Simulation summary

TiTa3Fe4 in P4/mmm / DFT (r2SCAN) / saturation magnetic polarisation Js: 0.31 T / spin polarization at EF: 63 %